DFT results

1. (100) Ca₄GeSe₅ surface (No. 79), GeSe-terminated, with CaSe beneath, from the bulk band edges: HSE06 hybrid DFT CBM depth below vacuum 2.57 eV
2. (001) Ca₄SSb₂ surface (No. 122), terminated by a half-occupied layer of S, with 2 Ca beneath, from the bulk band edges: HSE06 hybrid DFT E_vac − E_VBM 3.80 eV
3. BaLa₂S₅Zn (No. 140), V_Ba center, in the growth that favours it most: r2SCAN with HSE06 band edges (remark: further charges may be stable) defect formation energy E^f for a mid-gap Fermi level 1.40 eV
4. zinc-blende InP (F-43m), interstitial As: r2SCAN+rVV10 with HSE06 band edges (remark: further charges may be stable) zero-phonon energy for hole capture at a centre of charge 0 0.88 eV, lattice relaxation energy for hole capture by the 0 charge state 0.63 eV
5. B₂CaLi₄O₆ (No. 58): r2SCAN with HSE06 band edges (remark: only lower bounds) Fermi-level limit for hole doping measured upward from the top of the valence band 1.11 eV, n-type doping limit below the CBM 1.14 eV
6. Y2WO6 (P212121), O vacancy, site 4a at 0.08 0.84 0.03: r2SCAN with HSE06 band edges (remark: further charges may be stable) emission linewidth at 300 K for hole capture by the +1 charge state 0.73 eV
7. anatase O₂Ti, migration of the fluorine interstitial, charge state -1: HSE06 hybrid DFT (remark: this method missed its lab check) ΔE_m for three-dimensional migration 0.18 eV
8. AsNa₃S₃ (No. 198), V_S center: HSE06 hybrid DFT (+1/+2) charge transition level above the VBM 0.44 eV, (+1/+2) charge transition level below the CBM 2.99 eV, (0/+1) charge transition level above the VBM 1.77 eV, (0/+1) charge transition level below the CBM 1.66 eV
9. (010) B₆Ba₃O₁₆Si₂ surface (No. 2), Ba-terminated, with O beneath, from the bulk band edges: HSE06 hybrid DFT CBM depth below vacuum -1.34 eV
10. monoclinic Na₄MgTeO₆ (C2), Ho substitutional on Na, site 2b at 0 0.16 0.5: DD-RSH-CAM (remark: further charges may be stable; 4f levels left out) (0/+2) charge transition level above the VBM 5.44 eV, (0/+2) charge transition level below the CBM 1.54 eV
11. khatyrkite (Al₂Cu), (101) face, Al-terminated, with Cu beneath: r2SCAN meta-GGA surface formation energy 1.22 J/m^2
12. F₅HfRb (No. 64), Ba_Rb center, in the growth that favours it most: r2SCAN with HSE06 band edges (remark: further charges may be stable) defect formation energy E^f for a mid-gap Fermi level -1.68 eV
13. YSiSe3 (P21/c), Si vacancy: r2SCAN with HSE06 band edges (remark: further charges may be stable) ZPL (e⁻ capture at q = 0) 1.48 eV, reorganization energy for electron capture by the q = 0 defect 1.16 eV, mean energy of the phonons coupled to electron capture by a center of charge 0 17 meV, Huang–Rhys factor S (lower bound, electron capture, q = 0) 69.8, classical barrier for nonradiative electron capture in the 0 charge state 0.02 eV
14. (110) B1 SeSr surface, terminated by a half-occupied layer of SeSr, with SeSr beneath, from the bulk band edges: r2SCAN+rVV10 E_vac − E_VBM 4.83 eV
15. B-O₅Ta₂, Ruᵢ center: r2SCAN with HSE06 band edges (remark: further charges may be stable) number of unpaired electrons in the +4 charge state 2, number of unpaired electrons in the +3 charge state 1, number of unpaired electrons in the +2 charge state 0.00, number of unpaired electrons in the +1 charge state 1, number of unpaired electrons in the 0 charge state 0.00
16. Ag₃Ga₂InSe₆ (No. 82), V_Se center, site 8g at 0.23 0.26 0.12: DD-RSH-CAM (0/+2) charge transition level above the VBM 0.61 eV, (0/+2) charge transition level below the CBM 1.09 eV, (-1/0) charge transition level above the VBM 1.58 eV, (-1/0) charge transition level below the CBM 0.12 eV
17. wurtzite OZn (No. 186), Ag_Zn center: HSE06 hybrid DFT (0/+1) charge transition level above the VBM 0.34 eV, (0/+1) charge transition level below the CBM 2.19 eV, (-1/0) charge transition level above the VBM 1.13 eV, (-1/0) charge transition level below the CBM 1.39 eV; vs lab value: OZn (P63mc): defect level above the valence band 200 meV (for Ag, acceptor, on Zn site), defect level below the conduction band 0.23 eV (for Ag, acceptor, on Zn site)
18. (0001) AsNaTe₂Zr₂ surface (No. 166), terminated by a half-occupied layer of Na, with Te beneath: r2SCAN+rVV10 work function 1.62 eV
19. Ga3AlP4 (P-43m), neutral Ga vacancy, Ga-rich: r2SCAN meta-GGA E_f 4.94 eV
20. Cu₂S₂Se₂SiZn (No. 5), F_Se center: r2SCAN with HSE06 band edges (-1/+1) charge transition level above the VBM 1.63 eV, (-1/+1) charge transition level below the CBM 0.43 eV
21. Ba₅O₉Pt₂ (No. 150), V_O center, site 6g at 0.18 0.49 0.47: r2SCAN with HSE06 band edges (remark: further charges may be stable) FWHM at 300 K of the luminescence from electron capture by a centre of charge +1 0.47 eV
22. 2H-S₂W, O_S–O_S complex: HSE06 hybrid DFT M_tot (q = 0) 0 μ_B
23. Ca2Mg2GeSi (P4mm), Si on Ge's site, in the growth that favours it most: r2SCAN with HSE06 band edges defect formation energy E^f for a mid-gap Fermi level -0.09 eV
24. AgTi₂ (No. 139), Ag_Ti + Ti_Ag antisite pair, charge: 0: r2SCAN meta-GGA antisite pair formation energy (nearby sites) 1.36 eV
25. (100) InPd₆Ti surface (No. 123), terminated by 4 Pd, with TiPd₂In beneath: r2SCAN meta-GGA work function 4.75 eV
26. (0001) BaCa₂O₈V₂ surface (No. 148), Ca-terminated, with 3 O beneath: r2SCAN meta-GGA Ca surface-atom displacement along the outward normal, referenced to the slab center -0.31 Å
27. (010) Bi₂S₂Se surface (No. 71), Bi2S2Se-terminated, with Bi2S2Se beneath: r2SCAN+rVV10 Bi surface-atom displacement along the outward normal, referenced to the slab center -0.17 Å, Se surface-atom displacement along the outward normal, referenced to the slab center -0.26 Å, S surface-atom displacement along the outward normal, referenced to the slab center -0.01 Å
28. CuAu-type CuInS₂, F_S center: r2SCAN with HSE06 band edges (remark: further charges may be stable) (-1/+1) charge transition level above the VBM 1.06 eV, (-1/+1) charge transition level below the CBM 0.07 eV
29. wurtzite GaN, migration of the magnesium interstitial, charge state +2: HSE06 hybrid DFT ΔE_m for 3D migration 2.11 eV
30. HfO₄Zr (No. 65), V_O center, site 4j at 0 0.19 0.5: DD-RSH-CAM (remark: further charges may be stable) (+1/+2) charge transition level above the VBM 4.34 eV, (+1/+2) charge transition level below the CBM 2.11 eV, (0/+1) charge transition level above the VBM 4.94 eV, (0/+1) charge transition level below the CBM 1.50 eV
31. CsOH·3H₂O (No. 14), Csᵢ center: r2SCAN+rVV10 with HSE06 band edges (0/+1) charge transition level above the VBM 6.39 eV, (0/+1) charge transition level below the CBM 0.12 eV
32. wurtz-stannite Cu₂MgS₄Si, V_Si⁰ center, Si-rich: r2SCAN meta-GGA formation energy without structural relaxation 5.32 eV